1. intermetallic Sc₄FeGa in C2/c: r²SCAN unit cell dimension a 7.845 Å, b-axis lattice constant 11.55 Å, unit-cell edge length c 5.644 Å, density 4.118 g/cc, average distance from each atom to its closest neighbor 2.617 Å, β angle of the conventional unit cell 105.7 degrees
2. Hf₃Si₂ (hafnium silicide) in P4/mbm, palladium-for-silicon substitution (Pd(Si)), 12.5% Pd: r²SCAN unit cell dimension a 7.041 Å, unit-cell edge length c 3.664 Å, average distance from the dopant site to its 9 nearest neighbors 2.778 Å, atomic volume change ΔΩ/Ω0 1.263 %
3. Sn4BiTe5 in I4/m, Se substituting for Te (next to 1 Bi and 5 Sn), 1 in 15: r²SCAN unit cell dimension a 10.06 Å, unit-cell edge length c 6.382 Å, average distance from the dopant site to its 6 nearest neighbors 3.091 Å, atomic volume change ΔΩ/Ω0 -0.808 %
4. Ra₂MgSb₂ (radium magnesium antimonide) in Ibam, tin-for-antimony substitution (Sn(Sb)), 1 in 12: HSE unit cell dimension a 7.615 Å, b-axis lattice constant 14.72 Å, unit-cell edge length c 7.215 Å, average distance from the dopant site to its 2 nearest neighbors 2.929 Å, atomic volume change ΔΩ/Ω0 0.436 %